Computed values

* an O vacancy with added F near the interface of Al2O3 on GaN(0001), 2.7 Å into the amorphous Al2O3 from interface 1, the Ga face, (0001), of GaN against Al2O3: HSE06 (remark: one site in one model; includes a wider rearrangement of the stack; a lower structure may be missing; not checked against measurements) F binding energy (positive if bound) relative to interstitial F 5.2 Å into amorphous Al₂O₃, Fermi level at the VBM of GaN 0.24 eV, EB for F relative to F_i 5.2 Å into a-Al₂O₃ (EF at GaN midgap, EB > 0 bound) 0.24 eV, energy gained by binding F, relative to interstitial F 5.2 Å into a-Al₂O₃, for EF at the GaN conduction-band edge 0.24 eV